Calculated properties

Calculations on Cs$_2$La$_2$CeS$_6$ (space group #12) (at 300 K) with r²SCAN+rVV10 yield a median group velocity of heat-carrying phonons along the direction of lowest thermal conductivity of 1.1 km s⁻¹ and a median heat-carrier lifetime in the least thermally conductive direction of 11 ps.
Calculations on AgScSi2O6 (space group C2/c) (at 300 K) with r2SCAN meta-GGA yield a median group velocity of heat-carrying phonons along the direction of lowest thermal conductivity of 1.6 km s⁻¹ and a median heat-carrier lifetime in the least thermally conductive direction of 3.6 ps.
With r2SCAN meta-GGA, we obtain for La3UO6Cl3 (space group P63/m) (at 300 K) a median group velocity of heat-carrying phonons along the direction of lowest thermal conductivity of 1.5 km s⁻¹ and a median heat-carrier lifetime in the least thermally conductive direction of 7.6 ps.
Calculations on silicon monotelluride (space group #36) (at 300 K) with r²SCAN+rVV10 yield a median v$_g$ (heat carriers, highest-κ direction) of 1.8 km s⁻¹ and a median lifetime of phonons carrying heat along the best-conducting direction of 12 ps.
Calculations on KSmS2 (space group R-3m) (at 300 K) with r²SCAN+rVV10 yield a median group velocity of heat-carrying phonons along the direction of lowest thermal conductivity of 1.7 km s⁻¹ and a median heat-carrier lifetime in the least thermally conductive direction of 28 ps.
Calculations on CoV$_2$S$_6$ (space group #12) (at 300 K) with r²SCAN+rVV10 yield a median group velocity of heat-carrying phonons along the direction of lowest thermal conductivity of 1.4 km s⁻¹ and a median heat-carrier lifetime in the least thermally conductive direction of 53 ps.
Calculations on GaSe (space group C2/m) (at 600 K) with r²SCAN+rVV10 yield a median group velocity of heat-carrying phonons along the direction of lowest thermal conductivity of 0.86 km s⁻¹ and a median heat-carrier lifetime in the least thermally conductive direction of 29 ps.
Calculations on Gd2Hf2O5S2 (space group I4/mmm) (at 300 K) with r2SCAN meta-GGA yield a median v$_g$ (heat carriers, highest-κ direction) of 2.2 km s⁻¹ and a median lifetime of phonons carrying heat along the best-conducting direction of 16 ps.
With r²SCAN+rVV10, we obtain for BaCuInSe3 (space group Cmcm, No. 63) (T = 300 K) a median group velocity of heat-carrying phonons along the direction of lowest thermal conductivity of 1.2 km s⁻¹ and a median heat-carrier lifetime in the least thermally conductive direction of 8.4 ps.
Calculations on PdSe$_6$Br$_2$ (space group #2) (at 300 K) with r²SCAN+rVV10 yield a median group velocity of heat-carrying phonons along the direction of lowest thermal conductivity of 0.82 km s⁻¹ and a median heat-carrier lifetime in the least thermally conductive direction of 6.9 ps.
Calculations on AgIrTeO$_6$ (space group #163) (at 300 K) with r2SCAN meta-GGA yield a median v$_g$ (heat carriers, highest-κ direction) of 2.0 km s⁻¹ and a median lifetime of phonons carrying heat along the best-conducting direction of 13 ps.
Calculations on YGe2 (space group Cmmm) (at 300 K) with r2SCAN meta-GGA yield a median v$_g$ (heat carriers, highest-κ direction) of 1.7 km s⁻¹ and a median lifetime of phonons carrying heat along the best-conducting direction of 2.5 ps.